LAK on r2SCAN geometries gives a Zn atom (bonded to 4 O; 3.53 Å from the defect) at interstitial H (charge +1; as a hydroxyl; nearest metals Ga at 2.4 Å, Ga at 2.4 Å, Zn at 2.5 Å, Zn at 2.6 Å and Zn at 2.9 Å) in a-GaZnO (Ga:Zn = 1:1) (remark: such values missed their lab check; a learned potential made the glass) a ⁶⁷Zn quadrupolar coupling constant C_Q of -19.5 MHz.

LAK on r2SCAN geometries gives a Zn atom (with a share of the trapped electrons; neighbours O at 1.94, 2.04 and 2.08 Å; nearest metal Zn at 2.40 Å; 4.01 Å from the defect) at interstitial H (charge -1; as a hydroxyl; nearest metals Zn at 2.3 Å, Zn at 2.3 Å, Ga at 2.4 Å, Zn at 2.4 Å and Zn at 2.6 Å) in amorphous Ga-Zn oxide (Ga:Zn = 1:5) (remark: such values missed their lab check; a learned potential made the glass; it may ionize in a larger cell; metals trap two of the electrons, and in HSE06 such forms are almost never as stable as charge +1) a ⁶⁷Zn quadrupolar coupling constant C_Q of -17.1 MHz and an EFG asymmetry parameter η of 0.45.

HSE06 on r2SCAN geometries predicts that a Zn atom (bonded to 4 O; 3.34 Å from the defect) at interstitial H (charge -1; as H on metal; nearest metals In at 1.8 Å, Zn at 1.9 Å, Zn at 2.1 Å, In at 2.9 Å and In at 2.9 Å) in a-InZnO (In:Zn = 1:2) (remark: such values missed their lab check; a learned potential made the glass; usually not the lowest form at this charge; the sign means little, as η is near 1) has a ⁶⁷Zn quadrupolar coupling constant C_Q of 13.7 MHz.

HSE06 on r2SCAN geometries gives a Zn atom (bonded to 5 O; 2.41 Å from the defect) at interstitial H (charge +1; as a hydroxyl; nearest metals Zn at 2.2 Å, Zn at 2.4 Å, Zn at 2.4 Å, Zn at 2.5 Å and Zn at 3.2 Å) in amorphous In-Ga-Zn oxide (In:Ga:Zn = 2:1:3) (remark: such values missed their lab check; a learned potential made the glass; includes a lasting rearrangement of the glass) a ⁶⁷Zn quadrupolar coupling constant C_Q of -21.6 MHz.